{"compound": "YAuF6", "space_group": "Cmme", "method": "DFT-r2SCAN", "ΔHf [eV/atom]": -2.78}
{"compound": "Ni5As4", "space_group": "Pmn2_1", "method": "r2SCAN+rVV10", "ΔHf [eV/atom]": -0.28}
{"compound": "Al4As2Se3", "space_group": "Cc", "method": "DFT-r2SCAN", "ΔHf [eV/atom]": -0.83}
{"compound": "Sr4ZnO5", "space_group": "P2_1", "method": "DFT-r2SCAN", "ΔHf [eV/atom]": -2.68}
{"compound": "Li2VMo3N6", "space_group": "P6_322", "method": "DFT-r2SCAN", "ΔHf [eV/atom]": -0.92}
{"compound": "Cu3Ge2Sb5", "space_group": "P3", "method": "r2SCAN+rVV10", "ΔHf [eV/atom]": 0.05}
{"compound": "ScWCu2C", "space_group": "I4/mmm", "method": "DFT-r2SCAN", "ΔHf [eV/atom]": -0.06}
{"compound": "PtSi2As4", "space_group": "P-1", "method": "r2SCAN+rVV10", "ΔHf [eV/atom]": -0.22}
{"compound": "Mn6CrO7", "space_group": "C2/m", "method": "r2SCAN+U", "ΔHf [eV/atom]": -1.92}
{"compound": "InBS3", "space_group": "P61", "method": "r2SCAN+rVV10", "ΔHf [eV/atom]": -0.58}
{"compound": "Mn5O8", "space_group": "P4_332", "method": "r2SCAN+U", "ΔHf [eV/atom]": -1.93}
{"compound": "Mn3CoPd2", "space_group": "P4/mmm", "method": "DFT-r2SCAN", "ΔHf [eV/atom]": -0.36}